Calculated properties

At the detailed balance with unit sticking on RPBE//rev-vdW-DF2 level, CH3NCH2 adsorbate on IrSi(011) with Si termination, indexed with axes b < a < c (remark: the same calculation in rev-vdW-DF2 missed its lab check on binding energies) shows a log10 of the desorption rate constant in s⁻¹ (200 °C) of 9.2, a log10 of the desorption rate constant in s⁻¹ (300 °C) of 10.6 and a log10 of the desorption rate constant in s⁻¹ (400 °C) of 11.6.
According to detailed balance with unit sticking on r2SCAN+rVV10//rev-vdW-DF2, cyclo[CH(SiCl3)CHCHCHCH] adsorbed on the Si-terminated (011) surface of MnP-type RhSi (b < a < c) (remark: the same calculation in rev-vdW-DF2 missed its lab check on binding energies) has a log10 of the desorption rate constant in s⁻¹ (200 °C) of -0.9, a log10 of the desorption rate constant in s⁻¹ (300 °C) of 2.6 and a log10 of the desorption rate constant in s⁻¹ (400 °C) of 5.1.
According to detailed balance with unit sticking on RPBE//rev-vdW-DF2, SiI2 adsorbate on the silicon-terminated (112) face of tetragonal-phase WSi2 (remark: the same calculation in rev-vdW-DF2 missed its lab check on binding energies; a pose with a barely broken bond is lower; some starts fell apart, so it may be short-lived) has a log10 of the desorption rate constant in s⁻¹ (200 °C) of 2.3, a log10 of the desorption rate constant in s⁻¹ (300 °C) of 4.9 and a log10 of the desorption rate constant in s⁻¹ (400 °C) of 6.7.
At the detailed balance with unit sticking on optB88-vdW//rev-vdW-DF2 level, the Mo(2,4-pentanedionate)3 surface species on (110)-oriented molybdenum (acac: acetylacetonate) (remark: the same calculation in rev-vdW-DF2 missed its lab check on binding energies) shows a log10 of the desorption rate constant in s⁻¹ (200 °C) of -46.7, a log10 of the desorption rate constant in s⁻¹ (300 °C) of -34.3 and a log10 of the desorption rate constant in s⁻¹ (400 °C) of -25.7.
According to detailed balance with unit sticking on r2SCAN+rVV10//rev-vdW-DF2, SiI3OCH(CH3)2 adsorbed on C49 TiSi2(021) with Si termination (a < c < b setting) (remark: the same calculation in rev-vdW-DF2 missed its lab check on binding energies) has a log10 of the desorption rate constant in s⁻¹ (200 °C) of 11.2, a log10 of the desorption rate constant in s⁻¹ (300 °C) of 12.3 and a log10 of the desorption rate constant in s⁻¹ (400 °C) of 13.1.
At the detailed balance with unit sticking on rev-vdW-DF2 level, Al(CH3)ClI adsorbed on Al-terminated θ-CuAl2(001) (remark: this method missed its lab check on binding energies) shows a log10 of the desorption rate constant in s⁻¹ (200 °C) of -1.0, a log10 of the desorption rate constant in s⁻¹ (300 °C) of 2.2 and a log10 of the desorption rate constant in s⁻¹ (400 °C) of 4.4.
According to detailed balance with unit sticking on r2SCAN+rVV10//rev-vdW-DF2, adsorbed SiCl3N(CH3)2 on Si-terminated NiSi2(111) (remark: the same calculation in rev-vdW-DF2 missed its lab check on binding energies) has a log10 of the desorption rate constant in s⁻¹ (200 °C) of 11.4, a log10 of the desorption rate constant in s⁻¹ (300 °C) of 12.4 and a log10 of the desorption rate constant in s⁻¹ (400 °C) of 13.1.
At the detailed balance with unit sticking on optB88-vdW//rev-vdW-DF2 level, cyclic surface species [C(CH2CH3)(SiI3)CHCHCHCH] on the Si termination of CoSi2(111) (remark: the same calculation in rev-vdW-DF2 missed its lab check on binding energies) shows a log10 of the desorption rate constant in s⁻¹ (200 °C) of 8.9, a log10 of the desorption rate constant in s⁻¹ (300 °C) of 10.5 and a log10 of the desorption rate constant in s⁻¹ (400 °C) of 11.6.
At the detailed balance with unit sticking on optB88-vdW//rev-vdW-DF2 level, AlH2(acac) on Al/Rh-terminated RhAl(110) (acac: acetylacetonate) (remark: the same calculation in rev-vdW-DF2 missed its lab check on binding energies) shows a log10 of the desorption rate constant in s⁻¹ (200 °C) of -14.2, a log10 of the desorption rate constant in s⁻¹ (300 °C) of -8.7 and a log10 of the desorption rate constant in s⁻¹ (400 °C) of -4.8.
According to detailed balance with unit sticking on rev-vdW-DF2, CH3NCCH2 adsorbed on Ru/Si-terminated CsCl-type RuSi(110) (remark: this method missed its lab check on binding energies) has a log10 of the desorption rate constant in s⁻¹ (200 °C) of 0.3, a log10 of the desorption rate constant in s⁻¹ (300 °C) of 3.6 and a log10 of the desorption rate constant in s⁻¹ (400 °C) of 5.9.
At the detailed balance with unit sticking on rev-vdW-DF2 level, the N2 adsorbate on the mixed molybdenum/nitrogen termination of beta-Mo2N(001) (remark: this method missed its lab check on binding energies) shows a log10 of the desorption rate constant in s⁻¹ (200 °C) of 1.8, a log10 of the desorption rate constant in s⁻¹ (300 °C) of 4.4 and a log10 of the desorption rate constant in s⁻¹ (400 °C) of 6.2.
At the detailed balance with unit sticking on optB88-vdW//rev-vdW-DF2 level, CH2C(OH)CHCO adsorbed on the Ni (111) facet (remark: the same calculation in rev-vdW-DF2 missed its lab check on binding energies) shows a log10 of the desorption rate constant in s⁻¹ (200 °C) of -5.4, a log10 of the desorption rate constant in s⁻¹ (300 °C) of -1.1 and a log10 of the desorption rate constant in s⁻¹ (400 °C) of 1.8.
According to detailed balance with unit sticking on r2SCAN+rVV10//rev-vdW-DF2, Ru(tmm)(CO)3 adsorbed on Ru(10-15) (tmm: trimethylenemethane) (remark: the same calculation in rev-vdW-DF2 missed its lab check on binding energies) has a log10 of the desorption rate constant in s⁻¹ (200 °C) of -39.3, a log10 of the desorption rate constant in s⁻¹ (300 °C) of -29.2 and a log10 of the desorption rate constant in s⁻¹ (400 °C) of -22.1.
At the detailed balance with unit sticking on optB88-vdW//rev-vdW-DF2 level, Rh(CH2CHCH2)3 adsorbed on the Rh (111) facet (remark: the same calculation in rev-vdW-DF2 missed its lab check on binding energies) shows a log10 of the desorption rate constant in s⁻¹ (200 °C) of 3.5, a log10 of the desorption rate constant in s⁻¹ (300 °C) of 5.9 and a log10 of the desorption rate constant in s⁻¹ (400 °C) of 7.5.
According to detailed balance with unit sticking on r2SCAN+rVV10//rev-vdW-DF2, Al(CH3CH(CH2)CH3)I2 fragment on the aluminum-terminated Al3Ta(110) surface (remark: the same calculation in rev-vdW-DF2 missed its lab check on binding energies) has a log10 of the desorption rate constant in s⁻¹ (200 °C) of -6.6, a log10 of the desorption rate constant in s⁻¹ (300 °C) of -2.3 and a log10 of the desorption rate constant in s⁻¹ (400 °C) of 0.7.
At the detailed balance with unit sticking on r2SCAN+rVV10//rev-vdW-DF2 level, HMe-amd adsorbed on Sc/Si-terminated ScSi(010) (axes c < a < b) (HMe-amd: N,N'-dimethylacetamidine) (remark: the same calculation in rev-vdW-DF2 missed its lab check on binding energies; the program warned about an electronic state) shows a log10 of the desorption rate constant in s⁻¹ (200 °C) of 0.4, a log10 of the desorption rate constant in s⁻¹ (300 °C) of 3.5 and a log10 of the desorption rate constant in s⁻¹ (400 °C) of 5.7.
At the detailed balance with unit sticking on RPBE//rev-vdW-DF2 level, Al(N(CH3)2)Cl2 adsorbate on CoAl(110) with mixed Al/Co termination (remark: the same calculation in rev-vdW-DF2 missed its lab check on binding energies; some starts fell apart, so it may be short-lived) shows a log10 of the desorption rate constant in s⁻¹ (200 °C) of 9.0, a log10 of the desorption rate constant in s⁻¹ (300 °C) of 10.5 and a log10 of the desorption rate constant in s⁻¹ (400 °C) of 11.6.
According to detailed balance with unit sticking on optB88-vdW//rev-vdW-DF2, SiCl3F adsorbed on NiSi(111) exposing both Ni and Si atoms (remark: the same calculation in rev-vdW-DF2 missed its lab check on binding energies) has a log10 of the desorption rate constant in s⁻¹ (200 °C) of 11.4, a log10 of the desorption rate constant in s⁻¹ (300 °C) of 12.1 and a log10 of the desorption rate constant in s⁻¹ (400 °C) of 12.6.
According to detailed balance with unit sticking on optB88-vdW//rev-vdW-DF2, the HCN adsorbate on the Si termination of hexagonal MoSi2(10-11) (remark: the same calculation in rev-vdW-DF2 missed its lab check on binding energies) has a log10 of the desorption rate constant in s⁻¹ (200 °C) of -3.3, a log10 of the desorption rate constant in s⁻¹ (300 °C) of 0.3 and a log10 of the desorption rate constant in s⁻¹ (400 °C) of 2.9.
At the detailed balance with unit sticking on r2SCAN+rVV10//rev-vdW-DF2 level, SiH3F adsorbed on Co/Si-terminated CoSi(100) (remark: the same calculation in rev-vdW-DF2 missed its lab check on binding energies; some starts fell apart, so it may be short-lived; the slab's lower magnetic state isn't used) shows a log10 of the desorption rate constant in s⁻¹ (200 °C) of 1.8, a log10 of the desorption rate constant in s⁻¹ (300 °C) of 4.2 and a log10 of the desorption rate constant in s⁻¹ (400 °C) of 5.9.
At the detailed balance with unit sticking on rev-vdW-DF2 level, C2H6 adsorbed on Ni-terminated δ-Ni2Si(100) (axes b < a < c) (remark: this method missed its lab check on binding energies) shows a log10 of the desorption rate constant in s⁻¹ (200 °C) of 11.1, a log10 of the desorption rate constant in s⁻¹ (300 °C) of 11.6 and a log10 of the desorption rate constant in s⁻¹ (400 °C) of 12.0.
According to detailed balance with unit sticking on optB88-vdW//rev-vdW-DF2, SiH3F adsorbed on Si/Ti-terminated Ti5Si3(0001) (remark: the same calculation in rev-vdW-DF2 missed its lab check on binding energies; the program warned about an electronic state) has a log10 of the desorption rate constant in s⁻¹ (200 °C) of -8.3, a log10 of the desorption rate constant in s⁻¹ (300 °C) of -3.9 and a log10 of the desorption rate constant in s⁻¹ (400 °C) of -0.8.
According to detailed balance with unit sticking on r2SCAN+rVV10//rev-vdW-DF2, AlF3 adsorbed on W(110) (remark: the same calculation in rev-vdW-DF2 missed its lab check on binding energies) has a log10 of the desorption rate constant in s⁻¹ (200 °C) of -7.9, a log10 of the desorption rate constant in s⁻¹ (300 °C) of -3.7 and a log10 of the desorption rate constant in s⁻¹ (400 °C) of -0.7.
According to detailed balance with unit sticking on r2SCAN+rVV10//rev-vdW-DF2, Cu(111) with adsorbed AlH3(N(CH3)3) (remark: the same calculation in rev-vdW-DF2 missed its lab check on binding energies) has a log10 of the desorption rate constant in s⁻¹ (200 °C) of -3.7, a log10 of the desorption rate constant in s⁻¹ (300 °C) of -0.2 and a log10 of the desorption rate constant in s⁻¹ (400 °C) of 2.3.
At the detailed balance with unit sticking on optB88-vdW//rev-vdW-DF2 level, adsorbed SiCl4 on Si-terminated TaSi2(10-12) (remark: the same calculation in rev-vdW-DF2 missed its lab check on binding energies) shows a log10 of the desorption rate constant in s⁻¹ (200 °C) of 10.7, a log10 of the desorption rate constant in s⁻¹ (300 °C) of 11.5 and a log10 of the desorption rate constant in s⁻¹ (400 °C) of 12.0.
According to detailed balance with unit sticking on r2SCAN+rVV10//rev-vdW-DF2, EtCpH adsorbed on Al-terminated RuAl(100) (EtCpH: 1-ethylcyclopentadiene) (remark: the same calculation in rev-vdW-DF2 missed its lab check on binding energies) has a log10 of the desorption rate constant in s⁻¹ (200 °C) of 4.2, a log10 of the desorption rate constant in s⁻¹ (300 °C) of 6.7 and a log10 of the desorption rate constant in s⁻¹ (400 °C) of 8.5.
At the detailed balance with unit sticking on optB88-vdW//rev-vdW-DF2 level, C6H6 adsorbed on the Ir (111) facet (remark: the same calculation in rev-vdW-DF2 missed its lab check on binding energies) shows a log10 of the desorption rate constant in s⁻¹ (200 °C) of -3.4, a log10 of the desorption rate constant in s⁻¹ (300 °C) of 0.3 and a log10 of the desorption rate constant in s⁻¹ (400 °C) of 2.9.
At the detailed balance with unit sticking on RPBE//rev-vdW-DF2 level, AlCp adsorbed on Al/Ir-terminated IrAl(110) (remark: the same calculation in rev-vdW-DF2 missed its lab check on binding energies) shows a log10 of the desorption rate constant in s⁻¹ (200 °C) of -11.0, a log10 of the desorption rate constant in s⁻¹ (300 °C) of -6.3 and a log10 of the desorption rate constant in s⁻¹ (400 °C) of -3.0.
According to detailed balance with unit sticking on RPBE//rev-vdW-DF2, ScBr3 adsorbed on Al/Sc-terminated Al3Sc(111) (remark: the same calculation in rev-vdW-DF2 missed its lab check on binding energies) has a log10 of the desorption rate constant in s⁻¹ (200 °C) of -2.5, a log10 of the desorption rate constant in s⁻¹ (300 °C) of 0.9 and a log10 of the desorption rate constant in s⁻¹ (400 °C) of 3.3.
According to detailed balance with unit sticking on rev-vdW-DF2, AlF3 adsorbed on the Al-terminated (110) surface of γ-TiAl (remark: this method missed its lab check on binding energies) has a log10 of the desorption rate constant in s⁻¹ (200 °C) of -5.8, a log10 of the desorption rate constant in s⁻¹ (300 °C) of -1.9 and a log10 of the desorption rate constant in s⁻¹ (400 °C) of 0.8.
According to detailed balance with unit sticking on RPBE//rev-vdW-DF2, the Si-terminated HfSi(210) slab with SiH2I2 adsorbed (bulk axes b < c < a) (remark: the same calculation in rev-vdW-DF2 missed its lab check on binding energies; some starts fell apart, so it may be short-lived) has a log10 of the desorption rate constant in s⁻¹ (200 °C) of 7.7, a log10 of the desorption rate constant in s⁻¹ (300 °C) of 9.4 and a log10 of the desorption rate constant in s⁻¹ (400 °C) of 10.5.
At the detailed balance with unit sticking on optB88-vdW//rev-vdW-DF2 level, adsorbed CH3Br on Si-terminated NbSi2(10-12) (remark: the same calculation in rev-vdW-DF2 missed its lab check on binding energies) shows a log10 of the desorption rate constant in s⁻¹ (200 °C) of 10.2, a log10 of the desorption rate constant in s⁻¹ (300 °C) of 11.0 and a log10 of the desorption rate constant in s⁻¹ (400 °C) of 11.5.